With r²SCAN+rVV10 shifted to the HSE06 gap, we obtain for NaCuMnTe₂ in P3m1 an ordinary index n_o at 589 nm (E ⊥ c) of 3.14 and a refractive index n in the crystallographic c direction at λ = 589 nm of 2.95.

With r²SCAN+rVV10 shifted to the HSE06 gap, we obtain for As₂S₃ in Pnma a refractive index n along [100] at λ = 589 nm of 3.28, a refractive index for 589 nm light polarised parallel to the b-axis of 4.42 and a refractive index n in the crystallographic c direction at λ = 589 nm of 4.35. Experimentally, As2S3 (amorphous) has a refractive index of 2.46 (at 1150 nm, 298 K) and a refractive index of 2.4 (infrared).

With r²SCAN shifted to the HSE06 gap, we obtain for CsLi₄NbO₅ in P1̄ a refractive index n for 589 nm light polarised at 22° to the c axis of 1.86, a refractive index n at 53° from [010] (λ = 589 nm) of 1.87 and a refractive index at 589 nm for light polarized at 21° to a of 1.89.

Calculations on RbAuBr₂Cl₂ in C2/c with r²SCAN+rVV10 shifted to the HSE06 gap yield an index of refraction at 589 nm approximately perpendicular to the bc-plane of 2.23, a refractive index n for 589 nm light polarised at 8° to the c axis of 2.40 and a refractive index for 589 nm light polarised parallel to the b-axis of 2.70.